EAM (force field) run on tetragonal TiCo2Ni (No. 123), biaxial ε_∥ = +0.8%, (100) plane finished: strain energy = 0.619 meV/atom, ⟨σ_∥⟩ (tension positive) = 0.957 GPa
DFT-PBEsol run on ThHg2 (P63/mmc), -2.4% biaxial strain in the (10-10) plane (remark: doubtful) finished: strain energy = 10.36 meV/atom
PET-OMat-S (machine-learned potential) run on tetragonal Ti2Ta2Ru5Ni (No. 99), -2.4% strain applied along the [100] axis finished: strain energy = 6.294 meV/atom, tension-positive uniaxial stress = -5.718 GPa
rigid-ion Morse (force field) run on monoclinic ZrGeSi2O8 (No. 10), biaxial ε_∥ = +2%, (100) plane finished: strain energy = 10.63 meV/atom, ⟨σ_∥⟩ (tension positive) = 8.563 GPa
MACE-MPA-0 (machine-learned potential) run on monoclinic Mg3Zn3Al4N8 (No. 5), -1.5% strain applied along the [010] axis finished: strain energy = 1.384 meV/atom, tension-positive uniaxial stress = -2.586 GPa
HSE03 run on rhombohedral BiSbTe3 (No. 160), sheared by +3% between the [11-20] and [1-100] axes (remark: doubtful: it includes the strain energy of another functional's geometry) finished: strain energy = 3.071 meV/atom
PET-MAD-S 1.6 (machine-learned potential) run on tetragonal ZnIn2 (No. 140), +1.6% strain applied along the [001] axis finished: strain energy = 0.370 meV/atom, tension-positive uniaxial stress = 0.329 GPa
SevenNet-0 (machine-learned potential) run on orthorhombic Pb2TiSnO6 (No. 25), +2.4% (001) biaxial strain, out-of-plane dimension fixed finished: strain energy = 13.75 meV/atom, ⟨σ_∥⟩ (tension positive) = 6.253 GPa
MACE-MPA-0 (machine-learned potential) run on rhombohedral AgCrSeTe (No. 160), biaxial ε_∥ = -1.5%, (0001) plane finished: strain energy = 2.274 meV/atom, ⟨σ_∥⟩ (tension positive) = -0.814 GPa
DFT-PBE run on hexagonal SrMg3 (No. 194), +2.25% (0001) biaxial strain, out-of-plane dimension fixed (remark: doubtful) finished: strain energy = 4.317 meV/atom
DFT-PBEsol run on MgZnHfSnO6 (R3), +1.2% uniaxial strain along [0001] finished: strain energy = 0.929 meV/atom, tension-positive uniaxial stress = 2.394 GPa
Stillinger-Weber (force field) run on tetragonal CdHgS2 (No. 115), uniaxial [110] strain of +2%, laterally clamped finished: strain energy = 3.019 meV/atom, tension-positive uniaxial stress = 1.917 GPa
PET-MAD-S 1.6 (machine-learned potential) run on orthorhombic Li4AlTaO6 (No. 38), biaxial ε_∥ = +3%, (100) plane finished: strain energy = 7.269 meV/atom, ⟨σ_∥⟩ (tension positive) = 3.493 GPa
PET-OMat-S (machine-learned potential) run on monoclinic Ge3Si3N8 (No. 5), uniaxial [100] strain of +3.6%, laterally clamped finished: strain energy = 17.34 meV/atom, tension-positive uniaxial stress = 14.08 GPa
DFT-r2SCAN run on trigonal LiCaGaAs2 (No. 156), biaxial ε_∥ = -1.2%, (0001) plane finished: strain energy = 2.468 meV/atom, ⟨σ_∥⟩ (tension positive) = -1.530 GPa
PET-MAD-S 1.6+D3(BJ) (machine-learned potential) run on monoclinic MgCdW2O8 (No. 3), +3.6% strain applied along the [001] axis finished: strain energy = 8.603 meV/atom, tension-positive uniaxial stress = 6.623 GPa
DFT-PBE run on orthorhombic AgInBi2 (No. 71), biaxial ε_∥ = +1%, (001) plane (remark: doubtful) finished: strain energy = 0.837 meV/atom
Buckingham (force field) run on rutile (titanium(IV) oxide), biaxial ε_∥ = +3%, (110) plane finished: strain energy = 29.86 meV/atom, ⟨σ_∥⟩ (tension positive) = 14.70 GPa
PET-OMAD-S (machine-learned potential) run on Sn2GeSi (P3m1), +2% uniaxial strain along [0001] finished: strain energy = 2.822 meV/atom, tension-positive uniaxial stress = 1.654 GPa
PET-OMat-S (machine-learned potential) run on monoclinic Mg5Cd2O7 (No. 12), biaxial ε_∥ = -3%, (001) plane finished: strain energy = 17.89 meV/atom, ⟨σ_∥⟩ (tension positive) = -9.151 GPa
PET-OMat-S (machine-learned potential) run on trigonal Co6Pd (No. 164), biaxial ε_∥ = +1.5%, (0001) plane finished: strain energy = 5.808 meV/atom, ⟨σ_∥⟩ (tension positive) = 5.184 GPa
DFT-PBEsol run on cubic zirconium nitride fluoride (No. 216), uniaxial [001] strain of +1%, laterally clamped finished: strain energy = 1.308 meV/atom, tension-positive uniaxial stress = 4.293 GPa
PBE+D3(BJ)+SOC run on indium(II) sulfide, freestanding sheet, uniaxial Δa/a_0 = -1.2%, with a the shortest lattice vector finished: strain energy = 0.778 meV/atom, uniaxial stress (tension positive) = -0.652 N/m
rev-vdW-DF2 run on 3R-MoS2 (R3m), -0.75% biaxial strain in the (0001) plane finished: strain energy = 1.796 meV/atom, ⟨σ_∥⟩ (tension positive) = -2.086 GPa
DFT-PBEsol run on Ga5P4As (R3m), +3% shear strain between [0001] and [1-100] finished: strain energy = 2.594 meV/atom, τ = 1.295 GPa
PET-MAD-S 1.6 (machine-learned potential) run on high tridymite (silicon(IV) oxide), biaxial ε_∥ = +1.6%, (10-10) plane finished: strain energy = 6.167 meV/atom, ⟨σ_∥⟩ (tension positive) = 3.653 GPa
SevenNet-0 (machine-learned potential) run on cubic Sc3TiN4 (No. 221), uniaxial [111] strain of +3%, laterally clamped finished: strain energy = 10.53 meV/atom, tension-positive uniaxial stress = 10.41 GPa
DFT-PBEsol run on alpha-quartz germanium oxide, +1.5% strain applied along the [1-100] axis finished: strain energy = 0.303 meV/atom, tension-positive uniaxial stress = 0.656 GPa
rev-vdW-DF2 run on monoclinic HfSSe (No. 10), -0.5% strain applied along the [001] axis finished: strain energy = 0.224 meV/atom, tension-positive uniaxial stress = -0.625 GPa
LDA (VWN) run on trigonal WMoS2Se2 (No. 156), biaxial ε_∥ = -2.4%, (0001) plane (remark: doubtful: it includes the strain energy of another functional's geometry) finished: strain energy = 5.030 meV/atom
DFT (LDA) run on monoclinic rubidium bichromate (No. 15), -3% strain applied along the [010] axis finished: strain energy = 2.512 meV/atom, tension-positive uniaxial stress = -1.468 GPa
DFT-PBEsol run on wurtzite boron monoarsenide, biaxial ε_∥ = +2.4%, (0001) plane finished: strain energy = 17.73 meV/atom, ⟨σ_∥⟩ (tension positive) = 8.327 GPa